DFT results

- trigonal InGaAlN<sub>3</sub> (indium gallium aluminum nitride) (P3m1, trigonal), biaxial ε<sub>∥</sub> = -2.4%, (0001) plane: HSE06@PBE calculated smallest direct gap 1.886 eV